Simulation summary

GGA-PBEsol gives the point defect Mn_Ti in TiAl3 (space group C2/m) (1 in 6) an a-axis lattice constant of 9.434 Å, a b-axis lattice constant of 2.842 Å, a lattice parameter c of 9.579 Å, a mean distance between the dopant and its 12 nearest neighbours of 2.767 Å and a lattice volume change on a per-atom basis of -1.736 %. GGA-PBEsol gives rutile GeO2(100) surface (space group P42/mnm) (13.3 Å film) a valence band maximum below the vacuum level of 8.35 eV.